Calculated properties

C<sub>12</sub>N<sub>2</sub>Br<sub>2</sub>F<sub>8</sub> (space group #14) by r2SCAN+D4 → lattice energy (E<sub>latt</sub>) 136.7 kJ/mol